First-principles data

PBEsol ΔSCF on r²SCAN+rVV10 geometries predicts that a C atom (bonded to 3 H and C; C-C 1.52 Å) of intact adsorbed SiMe3(NEt2) on Ru(0001)-p(2×2)-O (θ = 1/4, hcp sites) (coverage 0.99 per nm²) (remark: not checked against measurements; the hole is probably overscreened in this small cell) has a core-level C 1s binding-energy shift (relative to C bonded to 3 H and C in gaseous SiMe3(NEt2), after adding the adsorbate-free surface's work function) of -0.02 eV.
ωB97M-V//ωB97X-D3(BJ) predicts that the gas-phase dissociation Fe(CO)3(SMe2) → Fe(CO)2(SMe2) + CO (remark: not checked against measurements; a ground state's spin is unsure) has a bond dissociation energy D_0 of 1.38 eV.
r2SCAN gives In-Sn-O in the amorphous phase, cation composition In:Sn = 9:1 (remark: a learned potential made the glass; not checked against measurements) a mean conduction-band effective mass of 0.185 m₀, a high-frequency dielectric constant of 4.58 and a density of 6.94 g/cm³.
r²SCAN on r²SCAN+rVV10 geometries predicts that a C atom (in C6H6N; bonded to H and 2 C, and to Y of the surface; one of 2 alike) of the adsorbed product of the step OH* + aniline → NHPh* + H2O on hydroxylated bixbyite Y2O3(111), with 3.1 bridging OH per nm² (coverage 0.52 per nm²) (remark: the product may have lower forms) has a Bader effective charge of carbon in the ground state of -0.16 e, a Bader charge on C in the core-hole state, including the charge of the hole of -1.30 e and an adsorbate Bader electron gain in the core-hole state (overstates charge transfer) of 0.18.
HSE06 ΔSCF on r²SCAN+rVV10 geometries predicts that an N atom (bonded to 2 C and Si) of intact adsorbed SiH3(NiPr2) on pristine MgO(100) (coverage 0.71 per nm²) (remark: its lab check passed, but had no case like this) has a binding energy Eb of the nitrogen 1s level with respect to the vacuum level of the surface without adsorbates (calibrated to one measured line) of 402.33 eV.
HSE06 gives the H interstitial adjacent to the O self-interstitial in monoclinic zirconium(IV) oxide (P21/c, no. 14) (in its lowest form at each charge) (remark: not checked against measurements) an E_f(strained) − E_f(unstrained) for q = +1 at EF = E_VBM, hydrostatic ΔV/V0 = -1.5% of 56 meV, an E_f(strained) − E_f(unstrained) for q = +1 at EF = E_VBM, hydrostatic ΔV/V0 = +1.5% of -78 meV, a formation energy at -2% (001) biaxial strain relative to the unstrained crystal, charge state +1, Fermi level at the valence band maximum of 103 meV, a formation energy at +2% (001) biaxial strain relative to the unstrained crystal, charge state +1, Fermi level at the valence band maximum of -95 meV, a change in defect formation energy at -1% strain under uniaxial stress along [100], charge state +1, Fermi level at the VBM of -28 meV and a change in defect formation energy at +1% strain under uniaxial stress along [100], charge state +1, Fermi level at the VBM of 24 meV.
HSE06 on r²SCAN geometries gives an In atom (neighbours O at 2.11, 2.12, 2.22, 2.24 and 2.29 Å; nearest metal Zn at 3.00 Å; 4.64 Å from the defect) at an O vacancy (charge +1; the missing O was bonded to 1 In, 1 Ga and 2 Zn; nearest metals Ga at 1.9 Å, Zn at 2.0 Å, Zn at 2.3 Å, In at 2.5 Å and Zn at 3.0 Å) in amorphous phase of InGaZnO4 (3 K/ps quench) (remark: not checked against measurements; a learned potential made the glass; this method's Ga and In couplings were 30 to 70% too small in two measured radicals; the isotropic part lacks core polarization; this form is never the stable one in HSE06) a ¹¹⁵In isotropic hyperfine coupling constant of 176 MHz, a weakest principal hyperfine coupling to the indium-115 nucleus of 172 MHz, a principal ¹¹⁵In hyperfine coupling constant of intermediate magnitude of 172 MHz and an A_max(¹¹⁵In) (hyperfine principal value of largest magnitude) of 185 MHz.
B3LYP-D4/C-PCM predicts that the aqueous cleavage of the Si-O bond of Si((CH2)3NH2)(OH)2-OSiH3 (a cluster model of a low-k film or a silane's monolayer) by HF with H3O⁺ (3 further explicit waters, etchant at 1 mol/L, its parts already together, associative path) (remark: this method missed its lab check) has a Gibbs free energy increase at 25 °C between the two points that define the ωB97M-V barrier of 52.2 kJ mol⁻¹.
r²SCAN+rVV10 predicts that CH4 adsorbed on monolayer WS2 (freestanding) (coverage 0.72 per nm², intact) (remark: not checked against measurements) has an adsorption energy (negative if bound) of -0.12 eV.
ωB97M-V without VV10//ωB97X-D3(BJ) predicts that gaseous RhCp(CNMe) (name: (cyclopentadienyl)(methyl isocyanide)rhodium) (remark: not checked against measurements; a ground state's spin is unsure) has a rotationally averaged electronic polarisability in the static limit of 19.8 Å3.
RPBE//rev-vdW-DF2 gives cyclo[CH2CHCHCHCHCH](ads) on W(110) (remark: the same calculation in rev-vdW-DF2 missed its lab check) a ΔE_form (ref. CH4(g) and H2(g)) of 6.25 eV.
ωB97X-D3(BJ) gives gaseous BMe3 (name: trimethylborane) a zero point energy (ZPE) of 3.079 eV.